At the harmonic transition-state theory on r2SCAN+rVV10//rev-vdW-DF2 level, the surface reaction CH₃C(CH)C(CH₂)CH₃_ads → CH₃C(C)C(CH₂)CH₃_ads + H_ads on single-crystal Ru(0001) (remark: the same calculation in rev-vdW-DF2 missed its lab check on barriers) shows a log10(k_f/s⁻¹) at 200 °C of 11.4, a log10(k_f/s⁻¹) at 300 °C of 11.8, a log10(k_f/s⁻¹) at 400 °C of 12.0 and a base-10 logarithm of the per-site reverse rate constant in s⁻¹ at 300 °C and unit coverages of 7.8.